NaCaAlGeO5 (P21, monoclinic) was studied in r2SCAN, where its volume equals 11.6 Å³/atom.

Within the study of a defect (r²SCAN, against HSE06's band edges, with one trapped carrier's self-interaction removed), a Ga_Ge center in BeGeN2 (P21, monoclinic) is found to have a defect's formation energy in mid-gap, under the growth that favours it of 0.26 eV.

Ruddlesden–Popper Ba3Zr2O7 was studied in HSE06, where its computed band gap equals 4.69 eV.

Zn2Ti3O8 (P63mc, hexagonal) was studied in r2SCAN, where its shear modulus equals 56 GPa and its Young's modulus equals 152 GPa.